- Zr2Hf3N5 in R-3m: LDA mean density of states in a window of roughly ±0.4 eV centred on EF 0.304 states/eV per atom